Formula & Case & Method & Remark & Barrier height for polarization switching [meV per formula unit] & ΔE(reversed − initial), same dopant site occupancy [meV per formula unit] & Half of the polarisation reversal 2P_s along the c-axis [μC/cm2] \\
\hline
polar orthorhombic (Pca21) HfO2 with Sc on 12.5% of the cation sites and compensating vacancies on 3.12% of the O sites & (111) film at 0% biaxial strain, one quasi-random Hf28Sc4O62 cell, uniform polarization reversal with oxygen crossing the cation planes, through Pbcm & PBEsol & not checked against measurements & 156.6 & 6.7 & 69.7 \\